Simulation summary

| formula | symmetry | case | theory | remark | result | lab value |
|---|---|---|---|---|---|---|
| orthorhombic Sr$_{2}$CrO$_{4}$Cl | Pbcm, #57 | neutral vacant O site (site 2 of 2), cell size N$_{atoms}$ = 32 | HSE06 hybrid DFT | doubtful | computed widest gap near the Fermi level 1.615 eV | - |
| cubic Ag$_{3}$Pt | Pm-3m, #221 | - | DFT (PBE) | - | computed band gap 0.00 eV | - |
| Ti | - | (0001)-oriented film, thickness ~12 Å, In replacing the outermost Ti atoms | DFT (PBEsol) | - | density of states within about 0.2 eV of the Fermi level 0.682 states/eV per atom | - |
| PdNiSi4 | R-3m | neutral C interstitial, 24-atom cell | r2SCAN meta-GGA | - | density of states within about 0.4 eV of the Fermi level 0.260 states/eV per atom | - |
| trigonal Ga$_{2}$NAs | P3m1, #156 | - | DFT-LDA | - | density of states within about 0.4 eV of the Fermi level 0.149 states/eV per atom | - |
| Ga2AlPAs2 | I-4m2 | - | r2SCAN meta-GGA | - | hole mass (harmonic mean over directions) 0.208 m_e | - |
| WMo$_{2}$S$_{2}$Se$_{4}$ | - | neutral W-on-Se antisite (next to 1 Mo and 2 W) in a sheet, pure-element reservoirs, 27-atom supercell | PET-OMat-S (machine-learned potential) | - | defect formation energy 5.51 eV | - |
| hexagonal Ge$_{3}$Sn$_{3}$P$_{5}$N$_{3}$ | P-6, #174 | - | PET-MAD-S 1.6 (machine-learned potential) | - | bulk modulus 47 GPa | - |
| TaWSi4 | Cmmm | (010) surface, 15.9 Å film | r2SCAN meta-GGA | - | density of states within about 0.2 eV of the Fermi level 0.296 states/eV per atom | - |
| monoclinic In$_{2}$Al$_{2}$BAs$_{5}$ | Cm, #8 | - | PET-MAD-S 1.6+D3(BJ) (machine-learned potential) | - | volume 22.4 Å³/atom | - |
| AuPt | - | (110)-oriented film, thickness ~8 Å, Al replacing the outermost Au atoms | DFT (PBEsol) | - | mean distance to the nearest neighbour 2.671 Å; height between the outermost atoms 5.770 Å; distance from a replaced site to the nearest atom of the rest of the film 2.646 Å | - |
| B20 NiSi(001) | - | 6.8 Å thick film | r2SCAN meta-GGA | - | work function 4.67 eV | NiSi (Pnma): work function 4.7 eV |